r2SCAN0 predicts that Er8AgAl7O24 [P-1] (remark: 4f levels left out) has a calculated band gap of 3.51 eV.
r2SCAN predicts that Ti11Ta7Sn9C12 [P31m] has a shear modulus of 100 GPa and a Young's modulus of 249 GPa.
r2SCAN gives La8Bi7IO32 [P1] a calculated band gap of 0.62 eV.
r2SCAN predicts that Ru7IrO16 [Immm] has a bulk modulus of 264 GPa.
r2SCAN gives ThMgAu2Al [P4/nmm] a bulk modulus of 95 GPa.
r2SCAN+rVV10 predicts that Ga4Cr5Se12 [P2/m] has an exfoliation energy of 17.6 meV/Å².
r2SCAN predicts that a neutral oxygen vacancy (VO) in LiTiO(AsO4) (lithium titanyl arsenate) [Pnma] (at the O-rich extreme) has a formation energy of 2.64 eV.
r2SCAN gives Sc2HfGe3(103) surface [Cmcm] a work function of 4.14 eV.